DFT results

crystal	case	functional	remark	harmonic vibrational frequency [cm^-1]
α-cristobalite SiO2(101) slab bearing 4.9 single silanols (≡Si-OH) per square nanometer of surface	band of the Si-O stretch of OH bonded to Ga and Si (one mode per cell) at the reacting site before the step Ga-O-H* + HfCl4 → Ga-O-HfCl3* + HCl (earlier: GaMe3 binds at O-H and loses Me as CH4, then H2O replaces the grafted group's Me with OH, releasing CH4 (twice)), 1.6 nm² cell	DFT (PBEsol)	such values missed their lab check in r2SCAN+rVV10; another conformer than in r2SCAN+rVV10	807